Pca2_1 Hf0.5Zr0.5O2 (010) slab in vacuum (2 cation layers), polar axis c, Hf and Zr in alternate planes, in-plane lattice relaxed, with areas as cut, bare / r2SCAN+rVV10 (remark: this method missed its lab check; the film left that phase as it relaxed, and what it became depends on the search) / cation interlayer relaxation Δd_1,2 vs. bulk (counted from the surface inward, top and bottom averaged): -10.3 %
a free-standing (-111) film of 5 cation layers cut from monoclinic (P21/c) ZrO2, with 1 HF taken up on each face per 44 Å² cell / r2SCAN+rVV10 (remark: not checked against measurements) / cation interlayer relaxation Δd_1,2 vs. bulk (counted from the surface inward, top and bottom averaged): -0.8 % / cation interlayer relaxation Δd_2,3 vs. bulk (counted from the surface inward, top and bottom averaged): -0.1 %
Pca2_1 HfO2 (111) slab in vacuum (5 cation layers), polar axis ∥ c, 1×2 cell (90 Å²), OH⁻ adsorption on the (+) face and H⁺ adsorption on the (−) face, 1 each per cell / r2SCAN+rVV10 (remark: not checked against measurements) / percentage change from bulk in the separation of cation layers 1 and 2 (labelled from the positively polarised face): 0.5 % / percentage change from bulk in the separation of cation layers 2 and 3 (labelled from the positively polarised face): 0.2 % / percentage change from bulk in the separation of cation layers 3 and 4 (labelled from the positively polarised face): 0.3 % / percentage change from bulk in the separation of cation layers 4 and 5 (labelled from the positively polarised face): -0.2 %